Calculated properties

r2SCAN+rVV10 gives orthorhombic Ru$_2$I$_5$Cl [Amm2, no. 38] an average Bader charge of Ru of 0.56 e, an average Bader charge of I of -0.13 e and an average Bader charge of Cl of -0.45 e.
r2SCAN gives hexagonal Zr$_3$Ti$_2$Sn$_3$ [P6$_3$/mcm, no. 193] a mean Bader basin volume V$_{Bader}$ of Zr of 18.8 Å3, a mean Bader basin volume V$_{Bader}$ of Ti of 12.7 Å3 and a mean Bader basin volume V$_{Bader}$ of Sn of 28.6 Å3.
HSE06 predicts that monoclinic Ba$_2$Fe$_2$O$_5$ [C2/c, no. 15] has a calculated band gap of 4.38 eV.
r2SCAN+U gives monoclinic Li$_4$MgNi$_3$O$_8$ [P2/c, no. 13] a valence-band effective DOS at 300 K of 2.5e+19 per cm³, a separation of the two highest valence bands in the VBM spin channel of 0.15 eV and a separation of the valence-band edges of the two spin channels of 1.00 eV.
r2SCAN+rVV10 gives monoclinic Sr$_8$AsN$_4$ [C2/m, no. 12] an As-site V$_{zz}$ of -17.1 ×10²¹ V/m², an asymmetry parameter η of the As EFG tensor of 0.05, an abs(C$_Q$) for As of 128 MHz and a highest-frequency As NQR line of 64.2 MHz.
r2SCAN predicts that tetragonal Sr$_2$PdPt$_4$Sn$_3$ [P-4m2, no. 115] has a Sr-site V$_{zz}$ of 2.58 ×10²¹ V/m², an asymmetry parameter η of the Sr EFG tensor of 0.08, an abs(C$_Q$) for Sr of 19.1 MHz, a highest-frequency Sr NQR line of 3.17 MHz, a Pd-site V$_{zz}$ of -2.16 ×10²¹ V/m² and an asymmetry parameter η of the Pd EFG tensor of 0.00.
r2SCAN+U+rVV10 predicts that triclinic KCoFe$_2$Cl$_8$ [P1, no. 1] has a local magnetic moment on Co of -2.62 μ_B.
r2SCAN predicts that Pd8B2As [C2/m] has an average interband ε₂ between 800 and 2500 nm of 34.
r2SCAN+U gives monoclinic Co$_2$VO$_3$(PO$_4$) [Cm, no. 8] a net spin moment of 0.55 μ_B/atom.
r2SCAN+rVV10 predicts that TlBrF2 [C2/m] has a Tl-site V$_{zz}$ of 10.8 ×10²¹ V/m², an asymmetry parameter η of the Tl EFG tensor of 0.06, a Br-site V$_{zz}$ of -38.4 ×10²¹ V/m², an asymmetry parameter η of the Br EFG tensor of 0.22, an abs(C$_Q$) for Br of 287 MHz and a highest-frequency Br NQR line of 144 MHz.
r2SCAN predicts that MgNi6Sn [P-6m2] has a volume dependence of the magnetic moment, ∂ln m/∂ln V of 1.97 and a bulk modulus of elasticity of 160 GPa.
r2SCAN+rVV10 predicts that La2Se3 [P21/m] has a hole eff. mass (21° from [10−1]) of 0.44 m_0, a hole effective mass along b of 1.6 m_0 and a hole eff. mass (20° from [101]) of 4.5 m_0.